Calculated properties

NOCl in Pnma was studied in r2SCAN+D4, where its calculated band gap equals 2.27 eV.

Zn3As2 in P42/nmc was studied in DD-r2SCANH with spin-orbit coupling, where its calculated band gap equals 0.59 eV. Experimentally, Zn3As2 (α) has a band gap of 0.93 eV (298 K).

Hg3BeTe2Cl4 in P63mc was studied in r2SCAN+rVV10, where its calculated band gap equals 3.42 eV.

Within DFT (r2SCAN), BaGa2O4 in P6322 is found to have a calculated band gap of 3.72 eV.